First-principles data

(001) monoclinic AlNbO4 surface in C2/m, monoclinic, 12.3-Å-thick slab / PBEsol / IP 6.91 eV
SnGeSeTe in R3m, (010) surface, 4.2 Å film / LDA / IP 4.91 eV
(001) Mg2C3 surface in Pnnm, orthorhombic, 9.3-Å-thick slab / HISS / IP 4.16 eV
(11-20) GaBP2 surface in P3m1, trigonal, 5.2-Å-thick slab / r2SCAN / IP 5.45 eV
(100) K5H4F surface in Immm, orthorhombic, 7.8-Å-thick slab / r²SCAN+rVV10 / IP 3.61 eV
(010) SrZn2F6 surface in C2/m, monoclinic, 4.0-Å-thick slab / HSE06 / IP 9.34 eV
(100) BPSe4 surface in I-4, tetragonal, 8.4-Å-thick slab / r²SCAN+rVV10 / IP 5.54 eV
VMoF6 in R-3, (10-10) surface, 4.5 Å film / LDA+U / IP 5.78 eV
(010) Ga4NP2As surface in Cm, monoclinic, 3.7-Å-thick slab / HSE06 / IP 6.20 eV
RbCdIrCl6 in P312, (11-20) surface, 9.8 Å film / r2SCAN / IP 6.51 eV
CaMnCl4, atomically thin sheet / HSE06 / IP 8.06 eV
CsBr, (10-10) film, about 13 Å thick, with Tl for the outermost Cs / HSEsol / IP 6.26 eV
HgZnSSe in Pm, (010) surface, 18.1 Å film / LDA / IP 5.71 eV
Li2PdI6, potassium on the lithium site (K_Li) in a sheet, 1 of 8 replaced / HISS / IP 7.05 eV
(001) Cu2HfSSe2 surface in C2/m, monoclinic, 19.9-Å-thick slab / PBEsol / IP 4.46 eV
RbNaHg2Br6 in R-3, (11-20) surface, 7.1 Å film / PBEsol+D3 (remark: doubtful: the cells may differ in a second way, such as a distortion that only some of them made, so their differences needn't come from the stated change) / IP 6.63 eV
(100) RbIO2F2 surface in Pca21, orthorhombic, 4.2-Å-thick slab / HSE06 / IP 7.78 eV
(001) Y2OS2 surface in P21/c, monoclinic, 6.7-Å-thick slab / GAM / IP 6.00 eV
(100) Cd2ZnSeTe2 surface in Cmc21, orthorhombic, 19.8-Å-thick slab / sX-LDA / IP 6.00 eV
(100) LuAgTe2 surface in P-421m, tetragonal, 6.9-Å-thick slab / HISS / IP 6.28 eV
(100) KAgInCl6 surface in C2, monoclinic, 13.8-Å-thick slab / r²SCAN+SOC / IP 6.74 eV
InAl2PSb2 in P3m1, (11-20) surface, 10.7 Å film / PBEsol / IP 4.84 eV
Mo2Se3Te in P2/m, monoclinic, atomically thin sheet, 1L / HSE12s (remark: doubtful) / IP 5.82 eV
(10-10) Pb2Sn4S3Se3 surface in P-3m1, trigonal, 7.2-Å-thick slab / BEEF-vdW / IP 5.05 eV
AgTlS in Pnma, (010) surface, 8.7 Å film / PBEsol / IP 5.07 eV
(11-20) In3Al2N2P3 surface in R3m, rhombohedral, 5.7-Å-thick slab / HSE06 / IP 5.74 eV
Ra2SrPo3 in P-3m1, (10-10) surface, 17.4 Å film / HISS / IP 4.78 eV
(11-20) Li3YAs2 surface in P-3m1, trigonal, 12.6-Å-thick slab / r2SCAN / IP 3.94 eV
(010) RbSnCl3 surface in Amm2, orthorhombic, 19.0-Å-thick slab / HISS (remark: doubtful: the cells may differ in a second way, such as a distortion that only some of them made, so their differences needn't come from the stated change) / IP 5.58 eV
(100) SrGaAlSe4 surface in P4/nbm, tetragonal, 3.8-Å-thick slab / TASK / IP 6.12 eV
(11-20) InGa2B2Sb5 surface in R3m, rhombohedral, 6.1-Å-thick slab / r2SCAN / IP 4.21 eV
Ba3IrO6, film, in (010) orientation,, with a thickness of about 12 Å, orientation given in the ordered crystal's own axes / HSE06 (remark: not the ground state) / IP 4.84 eV